Calculated properties

Q: What does ωB97M(2)//PBE0-D3(BJ) give for the gas-phase reaction W((CH3)3CN)2(N(CH3)2)2 → W((CH3)3CN)2(CH3NCH2) + HN(CH3)2 (remark: not checked against measurements; a species has a lower, rearranged form)?
A: The reaction enthalpy at 298 K is 270.1 kJ/mol.

Q: What does PBE0-D3(BJ)//ωB97X-D3(BJ) give for the reaction SiHCl₃(g) + Si₂Cl₆(g) → SiHCl₂SiCl₃(g) + SiCl₄(g) (remark: not checked against measurements)?
A: The enthalpy of reaction at 298 K is 8.3 kJ/mol.

Task: estimate the PW6B95-D3(BJ)//ωB97X-D3(BJ) result for the gas-phase protolysis MoO2F2 + CH3OH → MoO2(CH3O)F + HF (remark: the same calculation in ωB97M-V missed its lab check on transition metals' reaction enthalpies).
Answer: enthalpy of reaction at 298 K 2.7 kJ/mol

Task: estimate the PBE0-D3(BJ) result for the gas-phase reaction Pb(OEt)2 → PbH(OEt) + MeCHO (remark: not checked against measurements).
Answer: reaction enthalpy at 298 K 127.5 kJ/mol and ΔS_rxn at 298 K and 1 bar 173 J/(mol K)

Q: What does CCSD(T)//ωB97X-D3(BJ) give for the gas-phase abstraction SiH3N(CH3)2 + NH2 → SiH2N(CH3)2 + NH3?
A: The enthalpy of reaction at 298 K is -73.3 kJ/mol.

Task: estimate the PW6B95-D3(BJ)//ωB97X-D3(BJ) result for the gas-phase oxidative addition WCp2 + SiH2Cl2 → WH(SiHCl2)Cp2 (remark: the same calculation in ωB97M-V missed its lab check on transition metals' reaction enthalpies; strong spin-orbit coupling is left out).
Answer: enthalpy of reaction at 298 K -240.0 kJ/mol

Task: estimate the ωB97M(2)//PBE0-D3(BJ) result for the gas-phase reaction Sn(NEtMe)2 → Sn(NHMe)(NEtMe) + C2H4 (remark: not checked against measurements).
Answer: reaction enthalpy at 298 K 74.2 kJ/mol

Q: What does CCSD(T)//PBE0-D3(BJ) give for the gas-phase reaction HfEt4 → HfHEt3 + C2H4 (remark: not checked against measurements)?
A: The reaction enthalpy at 298 K is 122.8 kJ/mol.